Crystal & Space group & Case & Functional & Remark & Maximum zone-center phonon frequency (no LO-TO splitting) [cm-1] \\
\hline
MgRuGe2O6 & C2/m, monoclinic & lattice parameters set to MgRuPb2O6 values & MACE-MPA-0 (machine-learned potential) & without LO-TO splitting & 583 \\
LaYGaSi & F-43m, cubic & - & PET-OMAD-S (machine-learned potential) & without LO-TO splitting & 218 \\